When WRu2Ni2 (Fmm2) is calculated with HSE06 hybrid DFT, the computed bandgap is 0.00 eV.
When the (10-11) surface of V2WMo2 (R-3m) (7.2 Å film) is calculated with HSE06 hybrid DFT, the computed bandgap is 0.00 eV.
When a (100) film of FeCo4Ge (approximately 15 Å thick, indexed in the ordered unit cell, with Pt on the outermost Co sites) is calculated with HSE06 hybrid DFT, the computed bandgap is 0.00 eV.
We ran r²SCAN+D3(BJ) on CdAs2 (P4_12_12) and found that its computed bandgap is 1.16 eV. Experimentally, CdAs2 (I4122) has a band gap of 1.0 eV (approximate value, crystalline).